With r2SCAN+rVV10//rev-vdW-DF2, we obtain for the dissociation of adsorbed HCOOH into adsorbed HCOO and H on Cl-precovered Mo(110) (8.9 Cl atoms per nm²) (1.12 nm² cell) (remark: the same calculation in rev-vdW-DF2 missed its lab check on clean surfaces' barriers; the layer rearranges into a higher form than its reference, and a lower one may exist; it binds differently on the clean surface) an ETS(covered) − ETS(clean), both relative to the gas phase of 1.37 eV.

Calculations on CH3CH2OH* decomposition to CH3CH2O* + H* over Ru(0001) in the presence of coadsorbed ethylcyclopentadienyl (EtCp) at 1.9 nm⁻² (1.59 nm² cell) with optB88-vdW//rev-vdW-DF2 (remark: the same calculation in rev-vdW-DF2 missed its lab check on clean surfaces' barriers; it binds differently on the clean surface; the clean surface's cell may differ in width) yield an ETS(covered) − ETS(clean), both relative to the gas phase of -0.02 eV.